Simulation summary

Calculations on the decomposition HCO* → CH* + O* over Ni-terminated δ-Ni2Si(100), indexed with b < a < c with RPBE//rev-vdW-DF2 yield an activation barrier relative to the adsorbed reactant of 1.20 eV.
Calculations on *SiBr3 → *SiBr2 + *Br on C54-TiSi2(111) (Si-terminated) with optB88-vdW//rev-vdW-DF2 (remark: the same calculation in rev-vdW-DF2 missed its lab check) yield an activation barrier relative to the adsorbed reactant of 0.13 eV.
With optB88-vdW//rev-vdW-DF2, we obtain for the reaction cyclo[CH2CHCHCHCHCH]* → C6H6* + H* on Ir(111) (remark: the same calculation in rev-vdW-DF2 missed its lab check) an activation barrier relative to the adsorbed reactant of 0.54 eV.
Calculations on the reaction Rh(acac)(CO)2* → Rh(acac)(CO)* + CO* on Si-terminated MnP-type RhSi(011) (axes b < a < c) (acac: acetylacetonate) with r2SCAN+rVV10//rev-vdW-DF2 (remark: the same calculation in rev-vdW-DF2 missed its lab check; a lower path, on which other bonds change too, may exist) yield an activation barrier relative to the adsorbed reactant of 1.01 eV and an E_TS − E(gas-phase reactant) of -2.28 eV.
Calculations on the reaction Ru(EtCp)(dmpd)* → Ru(EtCp)* + dmpd* on Ru(10-15) precovered with 11.8 H per nm² (1.69 nm² cell, dmpd: 2,4-dimethylpentadienyl) with RPBE//rev-vdW-DF2 (remark: the reactant is unbound in this method, so this means little) yield an activation barrier relative to the adsorbed reactant of 0.43 eV.
Calculations on the loss of one H atom from adsorbed C2H2 to the Al/Sc-terminated Al3Sc(111) surface, leaving CHC* and H* with RPBE//rev-vdW-DF2 yield an activation barrier relative to the adsorbed reactant of 1.52 eV and an E_TS − E(gas-phase reactant) of -0.19 eV.
Calculations on the reaction C2* → 2 C* on Sc/Si-terminated ScSi(010) (axes c < a < b) with rev-vdW-DF2 (remark: this method missed its lab check) yield an activation barrier relative to the adsorbed reactant of 2.56 eV.
With r2SCAN+rVV10//rev-vdW-DF2, we obtain for SiCl3(a) → SiCl2(a) + Cl(a) on the Si-terminated (10-12) face of NbSi2 (remark: the same calculation in rev-vdW-DF2 missed its lab check) an activation barrier relative to the adsorbed reactant of 0.15 eV.
With r2SCAN+rVV10//rev-vdW-DF2, we obtain for the bond scission of adsorbed CH3CH2C that gives CH3CHC* and H* on cobalt (0001) (remark: the same calculation in rev-vdW-DF2 missed its lab check) an activation barrier relative to the adsorbed reactant of 0.57 eV.
Calculations on the reaction Al(CH3)3Cl* → Al(CH3)3* + Cl* on Al/Ni-terminated NiAl(110) with RPBE//rev-vdW-DF2 (remark: only an estimate, as no saddle converged) yield an activation barrier relative to the adsorbed reactant of 0.20 eV.
With r2SCAN+rVV10//rev-vdW-DF2, we obtain for the loss of one F atom from adsorbed SiF3I to the Co/Si-terminated CoSi(100) surface, leaving SiF2I* and F* (remark: the same calculation in rev-vdW-DF2 missed its lab check; the path may rise further; only an estimate, as no saddle converged; the slab's lower magnetic state isn't used) an activation barrier relative to the adsorbed reactant of 0.70 eV and an E_TS − E(gas-phase reactant) of -0.14 eV.
With r2SCAN+rVV10//rev-vdW-DF2, we obtain for the reaction CH3CCHCC* → CH3CCH* + C2* on Mo(321) (remark: the same calculation in rev-vdW-DF2 missed its lab check; the barrier may be far too high, as the path may not begin at the reactant's lowest pose) an activation barrier relative to the adsorbed reactant of 0.69 eV.
With r2SCAN+rVV10//rev-vdW-DF2, we obtain for the reaction Al(CH3)(Cp)* → Al(CH3)* + (Cp)* on Al-terminated Al3Ta(110) (remark: the same calculation in rev-vdW-DF2 missed its lab check; the saddle has no imaginary mode on a rigid slab) an activation barrier relative to the adsorbed reactant of 0.33 eV.
Calculations on the decomposition of adsorbed SiClOH to adsorbed SiOH and adsorbed Cl on the silicon-terminated (10-11) face of hexagonal MoSi2 with r2SCAN+rVV10//rev-vdW-DF2 (remark: the same calculation in rev-vdW-DF2 missed its lab check) yield an activation barrier relative to the adsorbed reactant of 0.50 eV.
With r2SCAN+rVV10//rev-vdW-DF2, we obtain for Al(CH3CH(CH2)CH3)2Br → Al(CH3CH(CH2)CH3)2 + Br (all species adsorbed, Al3Ti(110), Al termination) (remark: the same calculation in rev-vdW-DF2 missed its lab check) an activation barrier relative to the adsorbed reactant of 0.08 eV and an E_TS − E(gas-phase reactant) of -1.46 eV.
Calculations on the bond scission of adsorbed SiF4 that gives SiF3* and F* on tungsten (110) with RPBE//rev-vdW-DF2 (remark: DFT didn't follow the whole path; the reactant is unbound in this method, so this means little) yield an activation barrier relative to the adsorbed reactant of 0.57 eV.